{"compound": "hafnium titanium aluminum carbide Hf4Ti2Al3C3", "space_group": "No. 15", "system": "B dopant on a C site (site 2 of 2), 1 in 6", "method": "PBEsol", "ΔE_sub [eV]": 1.4}